Computed values

Crystal	Space group	Method	Result
BaMg2PtGe	I4mm	r²SCAN	interband ε_2 at 0.5 eV 16; interband ε_2 at 0.75 eV 17; interband ε_2 at 1 eV 18; interband ε_2 at 1.25 eV 16; interband ε_2 at 1.5 eV 19; interband ε_2 at 2 eV 18
SrFeSi	P4/nmm	r²SCAN+rVV10	Fermi-level DOS projected onto Sr 4d orbitals (per eV per Sr atom) 0.31; Fermi-level DOS projected onto Fe 3d orbitals (per eV per Fe atom) 0.55; Fermi-level DOS projected onto Si 3p orbitals (per eV per Si atom) 0.14
Cs₂RbTaPo₄	I4̄2m	r²SCAN+rVV10	V_zz at the Po nucleus 9.15 ×10²¹ V/m²; η_Q(Po) 0.10
Hf₂CoZn	P4/mmm	r²SCAN	wavelength of the reflectance dip 400 nm; dip reflectance 45 %
Mn₂CoZn	P4mm	r²SCAN	interband ε_2 at 0.5 eV 32; interband ε_2 at 0.75 eV 31; interband ε_2 at 1 eV 14; interband ε_2 at 1.25 eV 17; interband ε_2 at 1.5 eV 19; interband ε_2 at 2 eV 27
CoPt₂	P3̄m1	r²SCAN	(ρλ)_max (worst transport axis) 40.7 ×10⁻¹⁶ Ω m²
NaAcCr2O8	I-4m2	r²SCAN	in-plane (ab) electron effective mass 1.5 m_0; c-axis electron effective mass 1.6 m_0
Fr₂Mg₃H₈	C2/m	HSE06	calculated direct gap E_g^dir 3.64 eV; calculated band gap including spin-orbit coupling 3.31 eV; calculated lowest direct bandgap including spin-orbit interaction 3.58 eV
Ge₂ON₂	Cc	r²SCAN	enthalpy of formation -0.6 eV/atom
Ca2AgSbS4	Fmm2	HSE06	calculated band gap 1.5 eV
Ba2PtAg3Sn4	P-4m2	r²SCAN	calculated band gap 0.0 eV
Hf₄Fe₃Ir	Pmmm	r²SCAN	Fermi-level DOS projected onto Hf 5d orbitals (per eV per Hf atom) 0.31; Fermi-level DOS projected onto Fe 3d orbitals (per eV per Fe atom) 0.38; Fermi-level DOS projected onto Ir 5d orbitals (per eV per Ir atom) 0.37
Rb₅AlMo₄O₁₆	P1	r²SCAN	V_zz at the Al nucleus -1.53 ×10²¹ V/m²; η_Q(Al) 0.23; magnitude of e²qQ/h at the Al site 5.41 MHz; highest pure quadrupole resonance frequency of aluminum 1.61 MHz
WO(PO4)	P212121	r²SCAN+U shifted to the HSE06 gap	calculated excess of the optical onset over the energy gap 1.16 eV; direct-transition absorption onset at α = 10 × 10⁴ cm⁻¹ 2.24 eV; direct absorption coefficient at 589 nm 2.2 per μm; ideal solar conversion efficiency of a 0.5 micron thick PV cell without phonon-assisted absorption 12.2 %
Ba₂Si₂O₅(OH)₂·H₂O	Fdd2	r²SCAN	enthalpy of formation -2.4 eV/atom
WMo₃Te₄Se₄	P3m1	r²SCAN+rVV10	in-plane (ab) hole effective mass 0.60 m_0